Calculations on the band of the Si-O stretch of O bonded to Hf and Si (mixed with the Si-O stretch of OH bonded to Si; the higher in wavenumber of 2 such; one mode per cell) at the reacting site after the step O-H* + O-Hf(C5H5)(NMe2)2* → (O)2Hf(C5H5)(NMe2)* + HNMe2 (earlier: HfCp(NMe2)3 binds at O-H and loses NMe2 as HNMe2) on a-SiO₂ surface at a coverage of 4.1 OH/nm² (cell area 1.5 nm²) with r²SCAN+rVV10 (remark: such values missed their lab check in r2SCAN+rVV10; one small patch, and a learned potential made the glass; the product may have lower forms) yield a harmonic wavenumber of 1020 cm-1 and a harmonic wavenumber with D in place of H of 1019 cm-1.

Calculations on gaseous SCl3 (name: sulfur trichloride) with G0W0@ωB97X-D3(BJ)//ωB97X-D3(BJ) (remark: not checked against measurements) yield a binding energy of occupied level 1 (counted from the highest, with levels of like energy grouped) of 9.6 eV, a binding energy of occupied level 2 (counted from the highest, with levels of like energy grouped) of 10.9 eV, a binding energy of occupied level 3 (counted from the highest, with levels of like energy grouped) of 11.2 eV, a binding energy of occupied level 4 (counted from the highest, with levels of like energy grouped) of 11.7 eV, a binding energy of occupied level 5 (counted from the highest, with levels of like energy grouped) of 12.0 eV and a binding energy of occupied level 6 (counted from the highest, with levels of like energy grouped) of 12.3 eV.

Calculations on an ordered alloy with Se on 1 of 16 Ru sites in Ru (P63/mmc) (neutral Ru15Se cell of symmetry Pm, in tension along [0001], other stresses relaxed) with DFT-r2SCAN (remark: run without spin, though a magnetic state lies lower at the highest stress; the cell distorts with no load, and only one orientation of that was followed) yield a volume change (at 11.2% tensile strain) of 6.6 % and a volume change (at 12.5% tensile strain) of 7.3 %.

With DFT-r2SCAN, we obtain for a Cu dopant on a Zr site in monoclinic ZrO₂ (spin-polarized, total moment 1 μB at charge state -2 and 0 μB at charge state -3) (remark: the host also self-traps holes; from an extrapolated curve; such barriers missed their lab check, and real ones can be far lower) a classical capture barrier from the configuration-coordinate curves (hole capture at charge -3) of 1.66 eV.

With harmonic transition-state theory on r²SCAN+rVV10//rev-vdW-DF2, we obtain for SiCl₄* → SiCl₃* + Cl* on NbSi₂(101̄2), Si-terminated, 6.5 CH₃ nm⁻² precoverage (surface cell area 1.53 nm²) (remark: the same calculation in rev-vdW-DF2 missed its lab check on clean surfaces' barriers; the barrier may be too high, as the path starts above the reactants' lowest state; the surface itself rearranges; may include a further rebuilding of the surface; the barrier may be too low, as DFT didn't follow the whole path; may be too fast, as any rise to the separated fragments isn't counted) a log10 of the reaction probability per collision from the gas (300 °C, if the layer doesn't block it) of -14.0.

Calculations on the etch step (*C)2(*CF)CF + F(g) → (*C)(*CF)CF2 + *C• (F• breaking the C-C back bond) on diamond(100)-2×1 with two F per surface dimer, one on each atom (1.01 nm² surface cell) with transition-state theory on HSE06-D3(BJ)//r²SCAN+rVV10 (remark: this method missed its lab check on barriers; semilocal DFT tends to lower or remove radicals' barriers) yield a log10 of the rate of crossing the barrier in s⁻¹ (from the gas at 1 Torr, per free site, 25 °C) of -50.7, a log10 of the rate of crossing the barrier in s⁻¹ (from the gas at 1 Torr, per free site, 250 °C) of -27.4 and a log10 of the rate of crossing the barrier in s⁻¹ (from the gas at 1 Torr, per free site, 600 °C) of -14.9.

Calculations on the reaction O(surface) + H2S(g) → S(surface) + H2O(g) on initially bare rutile SnO2(110), after replacing 1.6 O per nm² by S (1.29 nm² cell) with RPBE//r²SCAN+rVV10 (remark: not checked against measurements; sensitive to the slab's thickness) yield a mean reaction energy (from zero up to this coverage) of -0.51 eV and a mean reaction energy (from 0.8 per nm² up to this coverage) of -0.48 eV.

Calculations on an As dopant on an O site in wurtzite ZnO (spin-polarized, total moment 1 μB at charge state +4 and 0 μB at charge state +3) with DD-r²SCAN (remark: it has rearranged away from the named sites; one charge is never the lowest (negative U); the same atoms are lower as another defect; an unsure charge correction; such values missed their lab check) yield a relaxation energy (charge +4, from the geometry of charge +3) of 0.93 eV, a Huang Rhys factor (charge +4, from the geometry of charge +3) of 37, an effective phonon energy (charge +4, along the +4/+3 configuration coordinate) of 21 meV, a relaxation energy (charge +3, from the geometry of charge +4) of 1.02 eV, a Huang Rhys factor (charge +3, from the geometry of charge +4) of 37 and an effective phonon energy (charge +3, along the +4/+3 configuration coordinate) of 24 meV.

With LAK on r²SCAN geometries, we obtain for an In atom (with a share of the trapped electrons; neighbours O at 2.14, 2.24, 2.25 and 2.29 Å; nearest metal Ga at 2.77 Å; 2.11 Å from the defect) at an O vacancy holding one H (charge -1; as H on metal; the missing O was bonded to 1 In, 1 Ga and 2 Zn; nearest metals Ga at 1.7 Å, Zn at 1.9 Å, In at 2.1 Å, Zn at 2.2 Å and Zn at 3.4 Å) in amorphous phase of InGaZnO₄ (270 K/ps quench) (remark: such values missed their lab check, which had only other elements; a learned potential made the glass; metals trap two of the electrons, and in HSE06 such forms are almost never as stable as charge +1) a quadrupole coupling C_Q of ¹¹⁵In of 227 MHz and a field-gradient asymmetry η of 0.66.

With TASK on r²SCAN+rVV10 geometries, we obtain for a short-circuited Pt(111)/wurtzite Al₀.₆₇Sc₀.₃₃N(0001)/Pt(111) capacitor (8 cation planes thick, ordered alloy with zigzag chains of the rarer cation, fcc Pt strained to fit the film, abrupt single-domain model, with Sc in place of all the outermost cations at its top interface, at the top electrode) (remark: the same calculation in r2SCAN+rVV10 missed its lab check; includes any change in the interface's bonding) a change in the electron barrier on polarization switching (pointing away from the electrode minus toward it) of -0.87 eV.

Calculations on an O atom (neighbours Ga at 1.86 Å (which has 4 O), Ga at 1.89 Å (6 O), In at 2.17 Å (6 O)) in In-Ga-O in the amorphous phase (In:Ga at. ratio 2:1) (defect-free, melt-quenched sample 8) with HSE06 ΔSCF on r²SCAN geometries (remark: not checked against measurements; a learned potential made the glass) yield a core-level O 1s binding-energy shift (relative to its element's mean in the defect-free film) of 0.24 eV.

Calculations on SiC (F-43m) (under a constant hydrostatic tension of 2 GPa) with DFT-PBEsol yield a lattice constant a of 4.373 Å. Experiment gives SiC (3C, F-43m) at ambient pressure a = 4.36 Å (300 K).

With rev-vdW-DF2, we obtain for acac adsorbed on Ir(100) (acac: acetylacetonate) a shortest bond from adsorbate C to surface Ir of 2.16 Å, a shortest bond from adsorbate O to surface Ir of 2.00 Å, a longest C-C bond length within the adsorbate of 1.51 Å and a C-O bond length within the adsorbate of 1.35 Å.

With RPBE//rev-vdW-DF2, we obtain for the reaction AlI3* → AlI2* + I* on Al-terminated Ni2Al3(10-11) (remark: this method puts whole depositions too far uphill) a reaction energy (each species adsorbed separately) of -0.24 eV.

Calculations on a Zn atom (bonded to 4 O; 3.03 Å from the defect) at an O vacancy holding one H (charge +1; as H on metal; the missing O was bonded to 2 In and 1 Ga; nearest metals Ga at 1.9 Å, In at 1.9 Å, In at 2.5 Å, Ga at 2.9 Å and Zn at 3.0 Å) in amorphous InGaZnO_x (In/Ga/Zn molar ratio 2/3/1) with DFT-r2SCAN (remark: such values missed their lab check; a learned potential made the glass; the sign means little, as η is near 1) yield a quadrupole coupling C_Q of ⁶⁷Zn of -22.7 MHz and a field-gradient asymmetry η of 0.94.

With DFT-r2SCAN, we obtain for Zn₂SnO₄ (P₄₁₂₂) with Cl replacing 6.25% of the O atoms, i.e. 3.1×10²¹ Cl atoms per cm³ (periodic array of neutral dopants, site beside 3 Zn and 1 Sn, at the undoped r2SCAN lattice, no spin-orbit coupling) (remark: the same calculation in HSE06 missed its lab check) a rise of the absorption edge (undoped host with as many electrons in rigid bands) of 1.912 eV, an optical effective mass (undoped host with as many electrons in rigid bands) of 0.591 m_e and a unscreened plasma energy (undoped host with as many electrons in rigid bands) of 2.68 eV.